Simulation summary

A15 V3Sn (space group Pm-3n), Sb substituting for Sn, 1 in 8 / GGA-PBEsol / substitution energy -0.63 eV
lead tin telluride (PbSn2Te3) (space group Immm), neutral Pb-on-Sn antisite defect (Pb_Sn), 30-atom cell / HSE (remark: doubtful: the cells may differ in a second way, such as a distortion that only some of them made, so their differences needn't come from the stated change) / theoretical largest energy gap near the Fermi level 0.599 eV / theoretical E_LUMO − E_HOMO 0.599 eV
Mn4GeS8(001) surface (space group F-43m), 4.6 Å film / r²SCAN / net spin moment 1.23 μ_B/atom
barium tin telluride (Ba2SnTe3) (space group P-3m1), neutral Te vacancy defect (Vac_Te) (next to 6 Ba), 24-atom cell, from the pure elements / MACE-MPA-0 (machine-learned potential) / E_f 3.07 eV
Nb5Te4 (space group I4/m), Ga substituting for Nb (12-fold site), 1 in 25 / HSE / substitution energy 0.84 eV
NaCN4H3O (space group Pmma), P substituting for C (P_C), 1 in 4 / r2SCAN+D3(BJ) / substitution energy 1.93 eV
Ba2Sr2P2O(100) surface (space group I4/mmm), 7.2 Å film / GGA-PBEsol / vacuum work function 2.68 eV
YSc2Zn intermetallic (space group P4mm) / HSE / D(E) averaged from about 0.4 eV below to about 0.4 eV above EF 0.986 states/eV per atom
GaAlAsSb (space group P3m1) / PBEsol0 (remark: doubtful: the run may have ended in a false, metastable or unconverged electronic or spin state) / theoretical largest energy gap near the Fermi level 0.841 eV / theoretical E_LUMO − E_HOMO 0.841 eV
LiAgPbMnCl6 (space group R3) / BEEF-vdW / hole eff. mass (directional harmonic avg.) 1.309 m₀ / maximum spin magnetic moment on a single atom 4.492 μ_B
La2Zn7Ga intermetallic (space group P-4m2), neutral Zn vacancy defect (Vac_Zn) (site 3 of 5), 30-atom cell, from the pure elements / optPBE-vdW (remark: doubtful: it includes the strain energy of another functional's geometry) / E_f 0.79 eV
NaBaBO3 (space group C2/m), H substituting for O (H_O) (site 1 of 2), 1 in 24 / HSE / theoretical largest energy gap near the Fermi level 3.849 eV / theoretical E_LUMO − E_HOMO 1.577 eV / net spin magnetic moment per cell 1 μ_B / maximum spin magnetic moment on a single atom 0.070 μ_B
Ti3Ru intermetallic (space group Immm), (010) face, 8.9 Å film / HSE / theoretical band gap 0.00 eV
SrPdAu4 intermetallic (space group P-6m2) / optB88-vdW (remark: doubtful) / D(E) averaged from about 0.4 eV below to about 0.4 eV above EF 0.264 states/eV per atom
Co5Pd2 intermetallic (space group C2/m), (100) face, 8.4 Å film / PBEsol+SOC / vacuum work function 4.72 eV
Heusler ScNi2Ga, neutral Sc vacancy defect (Vac_Sc), 32-atom cell, from the pure elements / GGA-PBEsol / E_f 3.09 eV
La6RuIr2Rh intermetallic (space group R3), neutral Ru-on-Ir antisite defect (Ru_Ir) (next to 6 La and 1 Ru), 30-atom cell / GGA-PBEsol / D(E) averaged from about 0.4 eV below to about 0.4 eV above EF 0.567 states/eV per atom
Hf2RuRh intermetallic (space group Fm-3m) / r²SCAN / unit-cell parameter a 6.480 Å / ρ 13.70 g/cm3 / mean nearest-neighbour (NN) spacing 2.806 Å / smallest interatomic separation 2.806 Å
rubidium calcium nickel fluoride (Rb2CaNiF6) (space group Fm-3m), neutral Ca-on-Rb antisite defect (Ca_Rb), 30-atom cell / r²SCAN / net spin magnetic moment per cell 5 μ_B / maximum spin magnetic moment on a single atom 1.710 μ_B
Mg2SiO4 (space group Cmc2_1), Ru substituting for Mg (Ru_Mg) (4-fold site), 1 in 12 / HSE / theoretical largest energy gap near the Fermi level 3.387 eV / theoretical E_LUMO − E_HOMO 3.387 eV; vs measured: undoped Mg2SiO4 (forsterite, Pnma): optical gap 7.5 eV (single crystal, onset of absorption, possibly excitonic, band gap may be higher, optical transmission)
ordered In0.75Al0.25N (space group P3m1), Sn substituting for In (Sn_In) (site 1 of 6), 1 in 18 / r²SCAN / theoretical largest energy gap near the Fermi level 0.284 eV / theoretical E_LUMO − E_HOMO 0.000 eV
Ga3Al3N5As (space group P3m1), neutral F interstitial, 48-atom cell, from the pure elements / r2SCAN+SOC / E_f -3.92 eV
rubidium gold carbide (RbAuC2) (space group P4/mmm), Na substituting for Rb (Na_Rb), 1 in 8 / HSE / theoretical largest energy gap near the Fermi level 2.950 eV / theoretical E_LUMO − E_HOMO 2.950 eV
titanium gallium nitride (Ti3GaN) (space group P4/mbm) / GGA-PBEsol / elastic stiffness constant C33 243.6 GPa / elastic stiffness constant C44 41.45 GPa / Poisson's ratio (Voigt–Reuss–Hill average) 0.344 / longitudinal sound velocity vl (polycrystalline) 6.805 km/s / polycrystalline transverse sound velocity 3.320 km/s / Debye temperature ΘD from the average sound velocity 467.7 K
AuCu6Ga intermetallic (space group P-6m2) / r²SCAN / D(E) averaged from about 0.4 eV below to about 0.4 eV above EF 0.260 states/eV per atom
Ba2SrB2O6 (space group R-3m), Y substituting for Sr (Y_Sr), 1 in 4 / GGA-PBEsol (remark: doubtful) / net spin magnetic moment per cell 0.480 μ_B / maximum spin magnetic moment on a single atom 0.015 μ_B
strontium bismuth oxide (SrBi2O4) (space group C2/m) / HSE / theoretical largest energy gap near the Fermi level 3.412 eV / theoretical E_LUMO − E_HOMO 3.412 eV
barium cobalt sulfide (BaCo2S3) (space group Cmcm), N substituting for S (N_S) (4-fold site), 1 in 12 / MACE-MPA-0 (machine-learned potential) / substitution energy 1.01 eV
BaCaSn, (001) film, about 10 Å thick, with Sr for the outermost Ba / MVS / ionization potential (IP) 2.75 eV
lanthanum scandium iron oxide (La2ScFeO6) (space group P-1), neutral O vacancy defect (Vac_O) (site 2 of 3), 30-atom cell, from the pure elements / r²SCAN (remark: not the ground state) / E_f 5.23 eV
rhombohedral GeTe, Co substituting for Ge (Co_Ge), 1 in 16 / r²SCAN (remark: doubtful) / substitution energy 0.80 eV
CaCu6As2 (space group P4/mmm), neutral As interstitial, 36-atom cell, from the pure elements / MACE-MPA-0 (machine-learned potential) / E_f 1.10 eV